DFT results

compound; system; method; remark; ¹⁷O QCC (C_Q) [MHz]; η (EFG)
amorphous InGaZnO4 of low density (4.75 g/cm³); "O atom (bonded to 3 In and 1 Zn; 3.03 Å from the defect) at an O vacancy holding one H (charge -1; as H on metal; the missing O was bonded to 3 In; nearest metals In at 2.0 Å, In at 2.2 Å, In at 2.3 Å, Ga at 3.2 Å and Zn at 3.6 Å)"; r2SCAN; "such values missed their lab check; a learned potential made the glass; it may ionize in a larger cell; metals trap two of the electrons, and in HSE06 such forms are almost never as stable as charge +1"; 2.38; 0.50